DFT results

Ca4Ga4Al2O12(O2) [C2]
functional: HSE06
ΔH_f: -2.52 eV per atom

CsRbSi2Te4 [Fmm2]
functional: r2SCAN
ΔH_f: -0.63 eV per atom

Cr2Ti2O7 [P-1]
functional: r2SCAN+U
ΔH_f: -2.86 eV per atom

Be4N2HF [I-42m]
functional: r2SCAN+rVV10
ΔH_f: -1.28 eV per atom

Rb2Sr2TiNb2O10 [Ccc2]
functional: r2SCAN
ΔH_f: -3.03 eV per atom

La3NbO7 [Cmcm]
functional: HSE06
ΔH_f: -3.41 eV per atom

Ba3AgCdS3F3 [Pmmn]
functional: r2SCAN
ΔH_f: -2.55 eV per atom

Na4YSb3Te8 [P4332]
functional: r2SCAN
ΔH_f: -0.79 eV per atom